Crystal & Case & Theory & Remark & C_Q (e²qQ/h) of ¹⁷O [MHz] & Quadrupole asymmetry parameter η \\
\hline
a-InGaZnO₄ cooled at a rate of 3 × 10¹² K/s & O atom (bonded to 2 In and 1 Ga; 3.36 Å from the defect) at an O vacancy (charge 0; the missing O was bonded to 2 Ga and 1 Zn; nearest metals Ga at 1.4 Å, Zn at 1.4 Å, Ga at 2.1 Å, Zn at 3.5 Å and Zn at 3.6 Å) & r2SCAN & such values missed their lab check; a learned potential made the glass & 3.66 & 0.31 \\